We ran GGA-PBE on a (110) slab of tetragonal TiTaNbC3 in I4mm (t_film = 8.9 Å) and found that its work function φ is 3.71 eV. We ran r²SCAN on a (010) film of FeNiB2 (about 9 Å thick (on the ordered crystal's own axes)) and found that its work function φ is 5.26 eV. When a (010) slab of orthorhombic HfPtSi in Pnma (t_film = 3.9 Å) is calculated with GGA-PBE, the work function φ is 4.56 eV. When the point defect P_S in a sheet of MoS2 (1 out of 24) is calculated with r²SCAN, the work function φ is 6.04 eV. We ran DFT-LDA on a (110) slab of cubic Li2ZnGe in F-43m (t_film = 4.3 Å) and found that its work function φ is 3.16 eV. When a (100) slab of orthorhombic ordered Zr0.5Ti0.5Si in Pmn21 (t_film = 7.4 Å) is calculated with GGA-PBE, the work function φ is 3.44 eV. When a (001) slab of monoclinic Cu5Al in P2/m (t_film = 6.3 Å) is calculated with GGA-PBE, the work function φ is 4.83 eV. When a thin (11-20)-oriented layer of AlAs (~9 Å thick) is calculated with GGA-PBE, the work function φ is 5.07 eV. When a (110) slab of tetragonal CoNiSi4 in I41/amd (t_film = 3.8 Å) is calculated with GGA-PBEsol, the work function φ is 4.69 eV. We ran GGA-PBEsol on a neutral Se vacancy in a sheet of TiSe2 (36-atom cell) and found that its work function φ is 5.21 eV. We ran GGA-PBE on a (100) slab of tetragonal Ti2Mo2CN in I-4m2 (t_film = 6.4 Å) and found that its work function φ is 3.96 eV. When the (010) surface of Nb2WCN2 in Amm2 (4.4 Å film) is calculated with GGA-PBEsol, the work function φ is 4.12 eV.